Simulation summary

## Cs2TiBrCl5 (space group I4mm, no. 107)
DFT (LDA) results
remark: doubtful
mean electron effective mass: 1.83 m_e

## Cu (space group Fm-3m)
DFT (LDA) results
lattice constant a: 3.516 Å
density: 9.712 g/cm³
mean distance to the nearest neighbour: 2.486 Å
shortest distance between two atoms: 2.486 Å
experimental value: a = 3.61 Å (fcc, 298 K), density = 8.93 g/cm³ (fcc)

## stishovite (SiO2) (space group P42/mnm), (100) surface, 6.4 Å film
DFT (r2SCAN) results
surface energy: 1.33 J/m2
experimental value: SiO2 (phase not stated): mean surface energy = 0.287 J/m² (surface free energy in vacuo)

## Sb2S3 (space group R-3m, no. 166), 2D slab, 1-layer-thick film
PBE+D3 results
electron affinity: 5.36 eV